Computed values

Formula, Symmetry, System, Theory, Remark, Result, experiment
CdSc2Se4, Fd-3m, interstitial Sc, r2SCAN+rVV10 with HSE06 band edges, further charges may be stable, zero phonon line (hole capture at charge +2) 1.02 eV; relaxation energy (hole capture at charge +2) 0.44 eV; emission peak if radiative (hole capture at charge +2) 0.58 eV; emission width at 300 K (hole capture at charge +2) 0.36 eV, -
Ag2MgGeS4, I-4, "Mg on Ag's site, site 2a at 0 0 0, in the growth that favours it most", r2SCAN with HSE06 band edges, further charges may be stable, formation energy with Fermi level at valence band top (charge +1) -0.75 eV; formation energy with Fermi level at valence band top (charge -1) 3.93 eV; formation energy with Fermi level at valence band top (charge -2) 6.80 eV; formation energy with Fermi level at valence band top (charge -3) 9.64 eV, -
triclinic ordered AgCd₀.₅Zn₁.₅GaS₄, "P1, #1", "Co-for-Zn substitution, 1a site at (0.99, 0.5, 0.76)", r2SCAN with HSE06 band edges, -, transition level above valence band (+1/0) 0.30 eV; transition level below conduction band (+1/0) 2.37 eV; transition level above valence band (0/-1) 2.47 eV; transition level below conduction band (0/-1) 0.19 eV, -
monoclinic ordered AgGaSe₁.₅S₀.₅, "C2, #5", "Se vacancy, multiplicity 4, Wyckoff letter c, fractional position 0.24, 0.24, 0.27", r2SCAN with HSE06 band edges, -, emission width at 300 K (hole capture at charge -1) 0.27 eV, -
tetragonal barium metatitanate, -, Mo-for-Ba substitution, hybrid DFT (HSE06), "By its imaginary polar vibration the perfect crystal would distort at 0 K, and these numbers are for the undistorted form", transition level above valence band (+4/+3) 1.77 eV; transition level below conduction band (+4/+3) 1.58 eV; transition level above valence band (+3/+2) 2.08 eV; transition level below conduction band (+3/+2) 1.28 eV, -
monoclinic Ba(N₃)₂ (barium diazide), "P2₁/m, #11", "(011) face, terminated by 4 N over N", DFT (r2SCAN), -, theoretical gap at face 3.88 eV, -
Ge0.929Hf0.071O2, P42/mnm, random alloy, hybrid DFT (HSE06), -, theoretical band gap with spin-orbit coupling 3.75 eV; theoretical gap bowing 1.88 eV, -
tetragonal Co₄ScBaP₄(001) surface, "P4/mmm, #123", terminated by a half layer of Ba over P, DFT (r2SCAN), -, moment within spheres of topmost atoms (Co) 0.65 μB, -
cubic Al₅Bi₃O₁₂, "Ia-3d, #230", N-for-O substitution, r2SCAN with HSE06 band edges, further charges may be stable, zero phonon line (electron capture at charge 0) 3.25 eV; relaxation energy (electron capture at charge 0) 0.87 eV; mean phonon energy (electron capture at charge 0) 59 meV; lower bound on the Huang Rhys factor (electron capture at charge 0) 14.9; classical barrier to nonradiative capture (electron capture at charge 0) 1.61 eV; emission peak if radiative (electron capture at charge 0) 2.37 eV, -
tetragonal Zr₃SiO₈, "I-42m, #121", "neutral Zr vacancy, 4d site (0, 0.5, 0.25), under Zr-rich conditions", DFT (r2SCAN), -, formation energy 15.91 eV, -
LiNbO3-type zinc tin trioxide, "R3c, #161", Sn vacancy, r2SCAN with HSE06 band edges, -, transition level above valence band (+1/0) 1.63 eV; transition level below conduction band (+1/0) 1.51 eV; transition level above valence band (-3/-4) 2.45 eV; transition level below conduction band (-3/-4) 0.69 eV, -
monazite-type BiPO4, P21/c, "S on O's site, site 4e at 0.18 0.51 0.24, in the growth that favours it most", r2SCAN with HSE06 band edges, further charges may be stable, formation energy with Fermi level at valence band top (charge -2) 11.45 eV; formation energy with Fermi level at valence band top (charge -3) 16.63 eV; formation energy with Fermi level at valence band top (charge -4) 21.32 eV, -
cristobalite-type germanium(IV) oxide, "P4₁2₁2, #92", F-for-O substitution, hybrid DFT (HSE06), -, transition level above valence band (+1/-1) 3.93 eV; transition level below conduction band (+1/-1) 1.52 eV, -
orthorhombic YbPrSe₃(001) surface, "Cmcm, #63", terminated by PrSe over Se, r2SCAN+rVV10, -, work function 4.72 eV, -
hexagonal VNb₃S₆(0001) surface, "P6₃22, #182", terminated by 3 S over 3 Nb, DFT (r2SCAN), -, work function 6.19 eV, -
triclinic NaAu(CN₃S₂)₂·3H₂O(001) surface, "P-1, #2", terminated by H over O, r2SCAN+rVV10, -, filled surface states above valence top 0.12 eV; tensile surface stress averaged over directions 0.2 N/m, -
beta-SnSe, Cmcm, -, r2SCAN+rVV10, -, energy above hull 20 meV/atom; cohesive energy 3.54 eV/atom; density 6.21 g/cm³; formation energy with spin-orbit coupling -0.448 eV/atom, "formation enthalpy -94.5 kJ/mol (β, 298 K); SnSe (Pnma): cohesive energy 619 kJ/mol (heats of formation); SnSe (orthorhombic, Pnma): density 6.18 g/cm³"
β-gallium mononitride, -, "Mg-for-Ga substitution, under the most favorable growth conditions for the defect", r2SCAN with HSE06 band edges, further charges may be stable, formation energy with Fermi level at valence band top (charge 0) 2.15 eV; formation energy with Fermi level at valence band top (charge -1) 2.56 eV, -
benitoite-type SnBaSi₃O₉, -, Al-for-Si substitution, r2SCAN with HSE06 band edges, further charges may be stable, emission width at 300 K (electron capture at charge 0) 0.75 eV, -
orthorhombic Fe₃Sr₂O₃Se₂(010) surface, "Pbam, #55", terminated by Se over Sr, DFT (r2SCAN), -, theoretical gap at face 0.91 eV, -
triclinic C₇H₁₀Al₃FNO₁₂P₃, "P-1, #2", "H vacancy, Wyckoff 2i, at 0.07 0.42 0.41 in direct coordinates", r2SCAN+rVV10 with HSE06 band edges, -, zero phonon line (hole capture at charge -1) 4.28 eV; relaxation energy (hole capture at charge -1) 0.91 eV; mean phonon energy (hole capture at charge -1) 104 meV; lower bound on the Huang Rhys factor (hole capture at charge -1) 8.8; classical barrier to nonradiative capture (hole capture at charge -1) 3.10 eV; emission peak if radiative (hole capture at charge -1) 3.37 eV, -
cubic ordered Cd₀.₁₂₅Zn₀.₈₇₅Se, "F-43m, #216", Cd vacancy, r2SCAN with HSE06 band edges, further charges may be stable, transition level above valence band (-1/-2) 0.98 eV; transition level below conduction band (-1/-2) 1.24 eV, -
monoclinic Sn₃HgSbP, "P2₁/m, #11", -, r2SCAN+rVV10, -, states at Fermi level with spin-orbit coupling 0.32 per eV per atom, -
Sr2MgWO6, I4/m, "(001) surface, ending in half a plane of Sr2O2 over MgWO4, from the bulk band edges", DFT (r2SCAN), -, ionization energy 4.19 eV, -